Calculated properties

According to ωB97X, a neutral Mg-on-Cd antisite in Mg2CdZnTe4 (R3m) (32-atom cell) has a theoretical widest gap near the Fermi level of 6.392 eV and a theoretical gap between filled and empty levels of 6.392 eV.
According to DFT-LDA, the (001) face of Cu₅CoTi₆ (C2/m) (12.6 Å thick layer) (remark: doubtful: it includes the strain energy of another functional's geometry) has a surface energy of 2.32 J/m².
According to DFT (r2SCAN), Al₆RhNi₂Co₂Ru (Pmm2) has a density of 6.820 g/cm³, a mean distance to the nearest neighbour of 2.482 Å, a lattice constant a of 2.940 Å, a lattice constant b of 5.779 Å, a lattice constant c of 8.614 Å and a mean distance from Ni to its 14 nearest neighbours of 2.680 Å.
According to DFT (PBEsol), the (110) surface of Hf2MnIr (P4/mmm) (9.0 Å film) has a surface energy of 2.35 J/m².
According to hybrid DFT (HSE06), the (100) face of α-divanadium pentoxide (Pmmn) (7.1 Å thick layer) has an electron affinity of 5.12 eV. Measurements on V2O5 (Pmmn) find an electron affinity of 6.46 eV.
According to MACE-MPA-0 (machine-learned potential), N substituting for P (site 1 of 2) in GaAlPSb (Pm) (1 in 8) has a substitution energy of 0.74 eV.
At the Stillinger-Weber (force field) level, Zn₂CdSe₂Te (P3m1) (remark: without LO-TO splitting) shows a highest zone-center phonon frequency of 314 cm⁻¹.
At the SOGGA level, a sheet of BiSb2GaSe6 shows an electron affinity of 4.71 eV.